* Au₂HgS₂ (C2/m, monoclinic): r2SCAN+rVV10 shifted to the HSE06 gap long-wavelength limit of the optical refractive index n∞ 2.71, optical permittivity ε_opt 7.33, index of refraction n for 589 nm light 2.95, birefringence Δn at long wavelengths 0.305, 589 nm birefringence 0.436, energy at which direct absorption first reaches 1 per micrometre 2.61 eV
* C₁₂H₁₃NO₂ (P2₁, monoclinic): r2SCAN+rVV10 shifted to the HSE06 gap long-wavelength limit of the optical refractive index n∞ 1.68, optical permittivity ε_opt 2.83, index of refraction n for 589 nm light 1.71, birefringence Δn at long wavelengths 0.134, 589 nm birefringence 0.152, Abbe no. 34